| formula | symmetry | system | functional | remark | result |
|---|---|---|---|---|---|
| CaHg2 | P6/mmm | (11-20) slab, 9.8 Å film | PET-OMat-S (machine-learned potential) | - | surface energy per unit area 0.54 J/m² |
| Nb5Mo3 | P4/mmm | neutral vacancy on the Mo sublattice (VMo) (site 2 of 2), 32-atom cell | r2SCAN | - | mean radial displacement of the defect's first coordination shell (positive outward) -0.019 angstrom; max. displacement of host atoms 0.032 angstrom |
| La4AgIn | P4/mmm | (110) slab, 8.3 Å film | r2SCAN | - | mean nearest-neighbour distance 3.225 angstrom; vertical distance between the film's topmost and bottommost nuclei 6.188 angstrom; minimum interatomic distance 3.148 angstrom |
| Mg3HgSe4 | Pmn21 | Au at the Hg position (AuHg), 1 in 4 | HSE06 | - | substitution energy E_sub 1.82 eV |
| cubic K3Bi | - | Si at the Bi position (SiBi), 1 in 8 | vdW-DF | doubtful: the moment doesn't fit the electron count, so bands are partly filled on this k-mesh | total spin moment m_s of the cell 1.234 μ_B; highest spin magnetic moment among all atomic sites 0.736 μ_B |
| HfWO5 | Cc | - | B3PW91 | - | calculated widest band gap in the vicinity of the Fermi level 3.865 eV; calculated ε(lowest unoccupied) − ε(highest occupied) 3.865 eV |
| Cs2KIrH6 | Fm-3m | - | PBEsol | - | E_f -0.39 eV/atom |
| Y4AsTe3 | I4/mmm | (100) surface, 9.0 Å film | r2SCAN | doubtful | average DOS within approximately ±0.2 eV of the Fermi level 0.438 states/eV per atom |
| BaIr2GaSn | P4/nmm | - | HSE06 | doubtful: it includes the strain energy of another functional's geometry | E_f -0.51 eV/atom |
| Ga2AlBAs4 | Cm | (010) slab, 5.7 Å film | HSE06 | - | mean nearest-neighbour distance 2.253 angstrom; vertical distance between the film's topmost and bottommost nuclei 4.549 angstrom; minimum interatomic distance 2.041 angstrom |
| MgZnGa4O8 | R3m | neutral interstitial O (O(i)), 28-atom cell | HSE06 | - | max. displacement of host atoms 0.850 angstrom |
| MgBiO3 | R3 | Na at the Mg position (NaMg) (site 2 of 2), 1 in 8 | r2SCAN | - | cell parameter a 5.568 angstrom; lattice parameter c 14.30 angstrom; average bond length at the dopant site (6 nearest neighbors) 2.289 angstrom; volume change per atom 1.523 % |
| BaIr2PdGa4 | R-3m | (11-20) slab, 6.4 Å film | BEEF-vdW | doubtful: it includes the strain energy of another functional's geometry | surface energy per unit area 0.96 J/m² |
| NiSeS | P213 | (001) slab, 11.3 Å film | HSE06 | doubtful: it includes the strain energy of another functional's geometry | surface energy per unit area -0.14 J/m² |
| YCo2Ga2 | P4/nmm | - | MACE-MPA-0 (machine-learned potential) | - | G_Hill 28.20 GPa; Young's modulus E in the Hill approximation 77.47 GPa; c11 143.5 GPa; c12 60.01 GPa; c13 94.99 GPa; c33 145.4 GPa |
| BaZnIn6 | P4/mmm | neutral vacancy on the Ba sublattice (VBa), 32-atom cell | LDA | - | average DOS within approximately ±0.4 eV of the Fermi level 0.324 states/eV per atom |
| CdZn6O7 | C2 | - | PBEsol | - | E_f -1.39 eV/atom |
| SnSi6C7 | R3 | N at the C position (NC) (next to 3 Si), 4.76% N | r2SCAN | - | calculated widest band gap in the vicinity of the Fermi level 1.826 eV; calculated ε(lowest unoccupied) − ε(highest occupied) 0.000 eV |
| CaZrIr2Al | I-4m2 | (100) surface, 6.3 Å film | vdW-DF3-opt1 | doubtful | average DOS within approximately ±0.2 eV of the Fermi level 0.594 states/eV per atom |
| Zr6TiVN2 | Cm | - | BEEF-vdW | - | average DOS within approximately ±0.4 eV of the Fermi level 0.998 states/eV per atom |
| TiRhP | P-62m | (10-10) surface, 5.4 Å film | r2SCAN | doubtful: it includes the strain energy of another functional's geometry | surface energy per unit area 2.36 J/m² |
| VNi2Ge | P21/m | (010) slab, 3.8 Å film | r2SCAN | - | mean nearest-neighbour distance 2.325 angstrom; vertical distance between the film's topmost and bottommost nuclei 2.349 angstrom; minimum interatomic distance 2.178 angstrom |
| Sr2CuFeO3S | P4/nmm | (100) surface, 5.8 Å film | r2SCAN | - | workfunction 3.24 eV |
| V3C2 | R-3c | - | PBEsol | - | average DOS within approximately ±0.2 eV of the Fermi level 0.666 states/eV per atom; G_Hill 137.8 GPa; Young's modulus E in the Hill approximation 354.8 GPa; c11 439.9 GPa; c12 209.3 GPa; c13 185.6 GPa |